First-principles data

DFT (PBEsol) run on chromium gallium carbide MAX phase, lead incorporated on the gallium sublattice, 25% Pb doping finished: electronic density of states near the Fermi level (within about 0.4 eV) = 0.965 states/eV per atom, spin polarization near the Fermi level = -0.40 %
rVV10 run on Mn3PtS8 (space group R-3m), sheet, 1 layer (remark: doubtful: the gap is so narrow that the bands may be inverted) finished: electron effective mass = 0.31 m_e
PET-OMat-S (machine-learned potential) run on Sn6AuNi (space group No. 148) finished: Voigt–Reuss–Hill shear modulus = 16.49 GPa, polycrystalline Young's modulus (Hill) = 45.15 GPa, C11 = 88.63 GPa, C12 = 58.44 GPa, C13 = 44.28 GPa, C33 = 63.38 GPa
PET-OMat-S (machine-learned potential) run on NiMoSrP2 (space group No. 119) finished: Voigt–Reuss–Hill shear modulus = 36.78 GPa, polycrystalline Young's modulus (Hill) = 95.81 GPa, C11 = 141.6 GPa, C12 = 90.75 GPa, C13 = 50.68 GPa, C33 = 94.46 GPa
PBEsol+D3 run on MgCs2Si (space group No. 63) finished: formation energy from the elements = 0.02 eV atom⁻¹
HSE06 hybrid DFT run on Sn2Au3RuEr2 (space group No. 115) (remark: doubtful) finished: volume = 20.5 Å^3/atom
r2SCAN meta-GGA run on RuV4Nb (space group No. 38) finished: ρ_calc = 7.857 g/cm³, mean distance to the closest neighbouring atom = 2.569 Å, lattice constant a = 3.019 Å, b = 4.345 Å, c = 12.82 Å, average distance from Nb to its 8 nearest neighbors = 2.661 Å
DFT (PBEsol) run on rhombohedral BiFeO3 (space group R3c), Au substituting for Fe, 1 in 8 finished: substitutional energy = 3.99 eV
MGGAC run on SnPtMg2 (space group No. 123) finished: electronic density of states near the Fermi level (within about 0.4 eV) = 0.330 states/eV per atom
PET-OMAD-S (machine-learned potential) run on Zn2Hg2CdTe5(100) surface (space group No. 119), 4.5 Å thick film finished: γ_surf = 0.20 J m⁻²
PBEsol+SOC run on Ba3NaSbO6 (space group No. 167), neutral sodium on the antimony site, periodic cell with 44 atoms finished: calculated largest energy gap near the Fermi level = 2.984 eV, calculated E_gap (HOMO-LUMO) = 0.099 eV
r²SCAN+D3(BJ)-ATM run on InAg (space group No. 191) finished: electronic density of states near the Fermi level (within about 0.4 eV) = 0.338 states/eV per atom
PBEsol0 run on Au3AgCa2Ge2S4Se4 (space group No. 3) finished: calculated bandgap energy = 2.64 eV
r2SCAN meta-GGA run on IrLa4Se2S (space group No. 10), chlorine incorporated on the selenium sublattice (site 2 of 2), on 1 of 8 sublattice sites finished: electronic density of states near the Fermi level (within about 0.4 eV) = 0.695 states/eV per atom
PET-OMAD-S (machine-learned potential) run on ZnV4GeC2 (space group No. 187) finished: volume = 11.5 Å^3/atom
DFT (PBEsol) run on WN2 (space group P6422), (11-20) surface, 9.7 Å film finished: calculated bandgap energy = 0.00 eV
HSE06 hybrid DFT run on Mo6BaTe6 (space group No. 174), indium incorporated on the molybdenum sublattice (site 1 of 2), on 1 of 12 sublattice sites (remark: doubtful: a missing or small moment may come from starting with too little spin, or none) finished: calculated E_gap (HOMO-LUMO) = 0.000 eV
HISS run on Cr4MnMgSe8 (space group No. 119) finished: calculated largest energy gap near the Fermi level = 1.614 eV, calculated E_gap (HOMO-LUMO) = 1.614 eV, largest local spin magnetic moment μ_spin = 4.566 μ_B
AM05 run on Ga2InAs3 (space group No. 25), neutral gallium monovacancy (site 2 of 3), pure-element reservoirs, 24-atom supercell (remark: doubtful: it includes the strain energy of another functional's geometry) finished: E_f = 2.92 eV
HSE03 run on Cu3Pt2 (space group No. 12), zinc incorporated on the platinum sublattice, on 1 of 12 sublattice sites finished: electronic density of states near the Fermi level (within about 0.4 eV) = 0.343 states/eV per atom
r2SCAN meta-GGA run on IrFe8(110) surface (space group No. 139), 12.1 Å thick film finished: electronic density of states near the Fermi level (within about 0.2 eV) = 0.738 states/eV per atom, spin polarization near the Fermi level = -56.30 %, largest local spin magnetic moment μ_spin = 3.109 μ_B
DFT-LDA run on scheelite-type zirconium(IV) silicate, carbon incorporated on the oxygen sublattice, on 1 of 16 sublattice sites (remark: doubtful: it includes the strain energy of another functional's geometry) finished: substitutional energy = 9.50 eV
DFT (PBEsol) run on Mo4Ta5Hf(101) surface (space group No. 123), 9.5 Å thick film finished: workfunction = 3.88 eV
HSE06 hybrid DFT run on Al3Pd4Hf (space group No. 166), zirconium incorporated on the hafnium sublattice, on 1 of 4 sublattice sites finished: substitutional energy = 0.02 eV